First-principles data

HISS run on tetragonal HfTiTaPd [P4mm, #99], (1 1 0) surface, thickness t = 9.1 Å finished: calculated electronic band gap = 0.00 eV